{"formula": "(N_O + H) near the a-SiO₂/a-InGaZnO₄ interface (model 2)", "case": "d_int = 1.8 Å (in a-SiO₂, from interface #1)", "xc": "DFT (r2SCAN)", "remark": "one site in one model; shallow levels aren't counted", "stable defect charge from VBM to CBM of amorphous InGaZnO₄ [e]": 0.00}
{"formula": "V_O near the a-HfO₂/a-InGaZnO₄ interface", "case": "z = 6.4 Å into a-InGaZnO₄ (z = 0 at interface 1), bonding neighbors: 1 Ga, 2 In, 1 Zn", "xc": "hybrid DFT (HSE06)", "remark": "one site in one model; shallow levels aren't counted; the defect moves or rebonds away from this site; a lower structure may be missing", "stable defect charge from VBM to CBM of amorphous InGaZnO₄ [e]": 2}
{"formula": "O vacancy with 2 added F atoms near the amorphous Al₂O₃/amorphous InGaZnO₄ interface", "case": "d_int = 2.0 Å (in a-Al₂O₃, from interface #2)", "xc": "DFT (r2SCAN)", "remark": "one site in one model; shallow levels aren't counted", "stable defect charge from VBM to CBM of amorphous InGaZnO₄ [e]": 0.00}